{"compound": "CoNi3Si4", "space_group": "R3", "system": "+3% biaxial strain in the (11-20) plane", "method": "MACE-MPA-0 (machine-learned potential)", "strain energy [meV/atom]": 18.19, "avg. in-plane stress (+ = tension) [GPa]": 8.437}